First-principles data

r²SCAN+rVV10 with HSE06 band edges predicts that Pnma YScO₃(001) covered by Cmcm Sr₂Ta₂O₇(010) has a valence band offset Ev(Sr₂Ta₂O₇) − Ev(YScO₃) of -1.93 eV and a conduction band offset Ec(Sr₂Ta₂O₇) − Ec(YScO₃) of -3.87 eV. r²SCAN+rVV10 with HSE06 band edges gives P4₂/mnm MgF₂(110) covered by Imma Ca₃GeO(001) a valence band offset Ev(Ca₃GeO) − Ev(MgF₂) of 8.81 eV and a conduction band offset Ec(Ca₃GeO) − Ec(MgF₂) of -0.21 eV. In the lab, the interface of GaAs with ZnSe shows a valence band offset of 1 eV (GaAs's edge is the higher, approximate value). r²SCAN+rVV10 with dielectric-dependent hybrid r²SCAN band edges gives F-43m ZnSe(110) covered by F-43m GaAs(110) a valence band offset Ev(GaAs) − Ev(ZnSe) of 1.18 eV. r²SCAN+rVV10 with HSE06 band edges gives R3c BiFeO₃(11-20) covered by Fm-3m Mg₂Si(110) a valence band offset Ev(Mg₂Si) − Ev(BiFeO₃) of 2.11 eV and a conduction band offset Ec(Mg₂Si) − Ec(BiFeO₃) of -0.73 eV.